| Formula | Space group | Case | Theory | Remark | Result | experimental value |
|---|---|---|---|---|---|---|
| SSbSc2 | R3m, #160 | - | HSE06 | - | computed energy gap 0.0 eV | - |
| As2Ba2OSr2 | I4/mmm, #139 | - | r²SCAN0 | - | computed Eg (direct) 2.121 eV | - |
| MnCo4Ga3 | R-3m | - | SevenNet-0 (machine-learned potential) | - | Voigt–Reuss–Hill shear modulus 57.86 GPa; E_VRH 157.2 GPa; elastic tensor component C11 304.9 GPa; elastic tensor component C12 150.8 GPa; elastic tensor component C13 113.1 GPa; elastic tensor component C33 304.3 GPa | - |
| AlInS2 | C2, #5 | - | PET-MAD-S 1.6 (machine-learned potential) | doubtful: it relaxed to a cell whose proportions differ from the given one's by over 8% | formation energy from the elements -0.9 eV atom⁻¹ | - |
| S2Sn | Fd-3m, #227 | +3.6% [001]/[110] shear strain | PBEsol | doubtful | static relative permittivity 14 | unstrained S2Sn (P-3m1): static permittivity = 6.2 (along c, infrared reflectivity) |
| Au2In2S3Se | C2, #5 | - | HSE06 | - | lowest optical-branch frequency at the BZ center (negative for an imaginary mode) 46.76 1/cm | - |
| MgScZr2 | Pmm2, #25 | - | OFR2 | - | density of states within about 0.2 eV of the Fermi energy 0.991 states/eV per atom; average vF 2.312 10⁵ m/s | - |
| CHfN3Zr3 | I4mm, #107 | - | r²SCAN | - | formation energy from the elements -1.8 eV atom⁻¹ | - |
| IrLaP2Pt | I-4m2, #119 | - | PBEsol | - | product of resistivity and electron mean free path in the ab plane 13.45 10⁻¹⁶ Ω m²; c-axis resistivity scaling figure of merit (ρ0λ) 19.10 10⁻¹⁶ Ω m²; νH 0.393 | - |
| CaMg3 | Fm-3m, #225 | - | r²SCAN | - | mass density 1.805 g cm⁻³; mean nearest-neighbour (NN) spacing 3.232 Å; lattice constant a 7.463 Å; mean bond length between the Ca site and its 8 nearest neighbours 3.232 Å | - |
| Cd2Se4Sn | I-42m, #121 | - | r²SCAN | - | mean high-frequency relative permittivity 6.316; long-wavelength index of refraction (isotropic average) 2.513 | - |
| As2In5Sb3 | Imm2, #44 | - | r²SCAN | - | lattice constant a 4.511 Å; b-axis length 22.54 Å; c-axis lattice parameter 6.373 Å; mass density 5.582 g cm⁻³; mean nearest-neighbour (NN) spacing 2.709 Å | - |
| CuAu-ordered AlGaN2 | - | - | HLE17 | - | computed Eg (direct) 3.356 eV | - |
| NbSbSi | P4/nmm, #129 | - | mBEEF | - | computed energy gap 0.0 eV | - |
| BaCaSe4Sr2 | P2/m, #10 | - | PET-MAD-S 1.6+D3(BJ) (machine-learned potential) | without LO-TO splitting | ω_max(Γ) 199 1/cm | - |
| AuPd4 | Immm, #71 | (010)-plane biaxial strain: +1.5% | r²SCAN | - | lowest optical-branch frequency at the BZ center (negative for an imaginary mode) 64.25 1/cm | - |